Simulation summary

K2Li2TiTe4 (C222, #21)
functional: hybrid DFT (HSE06)
calculated minimum direct band gap: 1.920 eV